[PBEsol+D3] GaS₂ in P1̄, free-standing 2D crystal, 3 layers: theoretical lowest direct band-gap energy E_dir = 1.020 eV
[DFT-HSE06] Na₂ZnPH(100) surface in P2₁/m, 17.9 Å film: theoretical bandgap = 1.65 eV
[DFT-r2SCAN] Rh3Cu in P-6m2, neutral Rh vacancy (next to 12 Rh), 36-atom cell (remark: doubtful: the average over energy may be far from the value at the Fermi level itself, and can even change the other way): mean density of states in a window of roughly ±0.4 eV centred on E_F = 1.390 states/eV per atom
[DFT (LDA)] Sc₂Zr₃Zn₂ in R3m, neutral Zn monovacancy (next to 6 Sc, 3 Zn and 2 Zr), 28-atom cell: mean density of states in a window of roughly ±0.4 eV centred on E_F = 0.901 states/eV per atom
[DFT-r2SCAN] Ti₂TaGe₆(001) surface in C222, 20.2 Å film: theoretical bandgap = 0.00 eV
[DFT-r2SCAN] Ba₂ZnSn in P2₁/m, Sb at the Sn position, 1 in 8: substitution energy E_sub = -0.91 eV
[DFT-r2SCAN] Mg₂ScAu₄Al in R3̄m, neutral Au antisite on the Al site, 32-atom cell: mean radial displacement of the defect's first coordination shell (positive outward) = 0.154 Å, largest host-atom relaxation distance = 0.191 Å
[r2SCAN+D3(BJ)] PtTe in R3̄m, Sn at the Pt position, 7.14% Sn: lattice constant a = 3.992 Å, lattice constant c = 20.11 Å, avg. dopant–NN distance (6 neighbors) = 2.826 Å, change in cell volume per atom = 1.515 %
[DFT-HSE06] SrMnTeO₆(112̄0) surface in P312, 10.2 Å film: total magnetic moment per atom = 0.33 μB/atom
[DFT-HSE06] X1-lutetium monosilicate, Na at the Lu position (site 2 of 2), 1 in 8: lattice constant a = 9.112 Å, lattice parameter b = 6.751 Å, lattice constant c = 6.601 Å, avg. dopant–NN distance (7 neighbors) = 2.446 Å, change in cell volume per atom = -0.533 %
[optB86b-vdW] SnTe₅(100) surface in P2/m, 16.4 Å film: WF = 5.22 eV
[DFT-r2SCAN] HfIrNi₂Ge₂ in P4mm: V/N = 14.2 A^3/atom
[DFT-HSE06] PdAu₄In, (100) slab, about 9 Å thick (on the ordered crystal's own axes), with Ni for the outermost Au (remark: doubtful): WF = 4.13 eV
[PBEsol+DMFT] HfNb₁₁(010) surface in Cmmm, 7.0 Å film: largest persistent d-electron local moment in the paramagnet = 0.185 μ_B, max. d-shell μ_inst = 1.803 μ_B, quasiparticle mass enhancement = 1.142
[DFT-PBEsol] Ti₆In₂N, (111) slab, about 10 Å thick (on the ordered crystal's own axes): lattice constant a = 5.847 Å, average nearest-neighbor distance = 2.240 Å, distance between the outermost atomic planes = 7.819 Å
[AM05] Ti₄Nb₄Mo₄Co₃Cu in P4̄3m (remark: doubtful: it includes the strain energy of another functional's geometry): mixing energy relative to TiNbMoCo and TiNbMoCu in the F4̄3m structure = 10.01 meV per atom
[DFT-PBEsol] PbRuTeO₆ in P312: maximum spin magnetic moment on a single atom = 1.182 μ_B
[DFT-r2SCAN] Ti₃W₅ in C2/m: lattice constant a = 10.05 Å, lattice parameter b = 3.167 Å, lattice constant c = 8.998 Å
[DFT-HSE06] Ag₂SnTe₃(100) surface in Cmc2₁, 13.5 Å film: surface energy per unit area = 0.12 J/m2
[rMS-RPBEl] YAu₂Si₂ in I4/mmm, As at the Si position, 1 in 10 (remark: doubtful: it includes the strain energy of another functional's geometry): substitution energy E_sub = 0.51 eV
[DFT-r2SCAN] RbK2P in Fm-3m, (110) surface, 16.8 Å film: theoretical bandgap = 0.65 eV
[r2SCAN+SOC] Sr2CaZn9 in C2/m, (100) surface, 4.5 Å film: WF = 2.94 eV
[DFT-r2SCAN] AgCuIn2Se2Te2 in C2, Bi substituting for Te, 1 in 8: lattice constant a = 8.619 Å, lattice parameter b = 12.36 Å, lattice constant c = 6.138 Å, avg. dopant–NN distance (4 neighbors) = 2.825 Å, change in cell volume per atom = 0.381 %
[DFT-r2SCAN] WRh₃Al₂ in P4/mmm: compression modulus = 248 GPa